[r2SCAN+rVV10] Ag3VS4 (P-43m): energy of the cheapest swap of two unlike atoms = 1.88 eV
[r²SCAN] AuAl16Ti7O40 (gold aluminum titanium oxide) (Fmm2, orthorhombic) (remark: the magnetic order is undecided): magnetic moment = 0.02 μB/atom
[r²SCAN] magnetoplumbite-type Al12CaO19, neutral Al-site vacancy: change of the net moment by a vacancy = 2.78 μB
[r²SCAN] ZrTi3As2 (zirconium titanium arsenide) (I4mm, tetragonal), (112) surface plane: surface energy = 1.65 J/m2
[r²SCAN] CoAu2O5 (cobalt gold oxide) (C2, monoclinic), (100) surface plane: surface energy = 0.98 J/m2
[r²SCAN] Y2NiAl4Si2 (yttrium nickel aluminum silicide) (I4/mmm, tetragonal): density = 4.13 g/cm³, energy above competing phases = -19 meV/atom, cohesive energy = 4.72 eV/atom, states at Fermi level = 0.33 per eV per atom
[r²SCAN] AgGaTeSe (Cc), (010) surface (remark: on (010), nearest to Ga and Se): barrier to splitting gaseous H2 in r2SCAN = 1.119 eV, transition-state energy for splitting H2 in r2SCAN = 1.12 eV
[r²SCAN] intermetallic ScCoAl (Cmcm, orthorhombic): largest atomic moment = 1.46 μB, magnetisation = 0.00 T, size of the spin polarisation at Fermi level = 0.00 %, lead of parallel spins over the best other order = -30 meV per magnetic atom
[r2SCAN+U+rVV10] MnWO4 (P2/c), (010) surface: semilocal electron affinity = 3.41 eV, semilocal ionisation energy = 5.91 eV
[r²SCAN] MnGe2 (manganese germanide) (I4/mcm, tetragonal): magnetic moment = 0.00 μB/atom
[r²SCAN] CsMo3S3 (cesium molybdenum sulfide) (P6_3/m, hexagonal), (10-10) surface plane: adsorption energy of H by r2SCAN = 1.02 eV, adsorption energy of N by r2SCAN = 1.72 eV, adsorption energy of H less that of N by r2SCAN = -0.694 eV
[r²SCAN] wittichenite BiCu3S3 (011): surface energy = 0.35 J/m2